Calculated properties

| Crystal | Case | Method | Rh-Al distance (additional bond between the two reactants) [Å] | Rh-Al Mayer bond order (additional bond between the two reactants) | Rh-C distance (additional bond between the two reactants) [Å] | Rh-C Mayer bond order (additional bond between the two reactants) | Cl-Al distance (additional bond between the two reactants) [Å] | Cl-Al Mayer bond order (additional bond between the two reactants) |
|---|---|---|---|---|---|---|---|---|
| the product complex of the gas-phase ligand exchange RhCl3 + Al(CH3)3 → Rh(CH3)Cl2 + Al(CH3)2Cl | singlet | ωB97X-D3(BJ) | 2.63 | 0.28 | 2.05 | 0.93 | 2.20 | 0.72 |